DFT results

When MgCo4O8 in C2/m is calculated with r2SCAN+U, the distance between the nearest cobalt and oxygen atoms is 1.85 Å and the distance between the nearest magnesium and oxygen atoms is 2.12 Å.
We ran r²SCAN on CaZn11Al in C2/m, no. 12 and found that its nearest-neighbour Zn–Zn distance is 2.55 Å, its distance between the nearest zinc and aluminum atoms is 2.59 Å and its distance between the nearest calcium and zinc atoms is 3.13 Å.
We ran r2SCAN+rVV10 on RbOH·3H2O in P2_1/c, no. 14 and found that its distance between the nearest oxygen and hydrogen atoms is 0.97 Å and its distance between the nearest rubidium and oxygen atoms is 2.85 Å.
We ran r2SCAN+rVV10 on ordered Rb0.5Li0.5AgBr2 in I222, no. 23 and found that its distance between the nearest lithium and bromine atoms is 2.51 Å, its distance between the nearest silver and bromine atoms is 2.57 Å and its distance between the nearest rubidium and bromine atoms is 3.40 Å.